Computed values

the reaction Mo(Cp)* → Mo(cyclo[CCHCHCHCH])* + H* on Mo(321) was studied in r2SCAN+rVV10//rev-vdW-DF2 (remark: this method puts whole depositions too far uphill), where its ΔE of reaction with adsorbates at infinite separation equals -0.58 eV.
Within RPBE//rev-vdW-DF2, the decomposition of chemisorbed or physisorbed Hf(NH$_2$)Cl$_4$ to surface-bound Hf(NH$_2$)Cl$_3$ and Cl on Hf/N-terminated HfN(100) (remark: this method puts whole depositions too far uphill; the program warned about an electronic state) is found to have a ΔE of reaction with adsorbates at infinite separation of -0.37 eV.
Within rev-vdW-DF2//r2SCAN+rVV10, the reaction O-H* + Si(OH)(OtBu)3 → O-Si(OH)(OtBu)2* + tBuOH (Si(OH)(OtBu)3 = tris(tert-butoxy)(hydroxy)silane) on amorphous SiO2 with 4.1 OH per nm² (1.45 nm² cell) (remark: not checked against measurements; one patch of a glass that a learned potential made; the slab has a lower form) is found to have a reaction energy with the products still adsorbed, referenced to the separated reactants of -1.41 eV, a net reaction energy with reactants and products at infinite separation of -1.02 eV and a byproduct desorption energy, E$_{des}$ of 0.39 eV.
Within rev-vdW-DF2//r2SCAN+rVV10, the reaction MoCl5 → MoCl4* + Cl* at a full inhibitor layer of (dimethylamino)trimethylsilane (bound by SiMe3(NMe2) → SiC5H14N* + ½ H2; 2.0 per nm²) on W(110) (clean surface) (1.48 nm² cell) (remark: not checked against measurements; the inhibitors move aside, over an unknown barrier) is found to have a reaction energy with the products still adsorbed, referenced to the separated reactants of -5.17 eV.
Within r2SCAN+rVV10//rev-vdW-DF2, cyclo[CCCH$_2$CH$_2$CCHCH$_2$CH](ads) + O(ads) → cyclo[CCCH$_2$CH$_2$CCCH$_2$CH](ads) + OH(ads) on Ir(111) (remark: not checked against measurements) is found to have a ΔE of reaction with adsorbates at infinite separation of 0.11 eV.
The reaction O-[C4H12NSi]* + HfCl4 → O-HfCl3* + [C4H12NSi]Cl at a full inhibitor layer of bis(dimethylamino)dimethylsilane (bound by SiMe2(NMe2)2 + H* → SiC4H12N* + C2H7N; 1.7 per nm²), less one molecule per cell, on amorphous HfO$_2$ surface bearing 6.7 OH groups per nm² (1.19 nm² cell) was studied in ωB97M-V//r2SCAN+rVV10 (remark: not checked against measurements; one patch of a glass that a learned potential made; other bonds change too), where its reaction energy with the products still adsorbed, referenced to the separated reactants equals -0.82 eV and its net reaction energy with reactants and products at infinite separation equals -0.23 eV.
the dissociation step *CCHCHCHCCHCHC → *CHCHCHC + *CCHCHC on I/Rh(111) with 3.0 I atoms per nm² already on the surface (1.01 nm² cell) was studied in r2SCAN+rVV10//rev-vdW-DF2 (remark: not checked against measurements; the slab's lower magnetic state isn't used), where its ΔE of reaction with adsorbates at infinite separation equals -0.28 eV.
the reaction Al(C2H5)2(EtCp)* → Al(C2H5)(EtCp)* + C2H5* on Al/Ni-terminated NiAl(110) was studied in r2SCAN+rVV10//rev-vdW-DF2 (remark: this method puts whole depositions too far uphill; a bond is so stretched that an adsorbate may be little more than its pieces), where its ΔE of reaction with adsorbates at infinite separation equals 0.25 eV.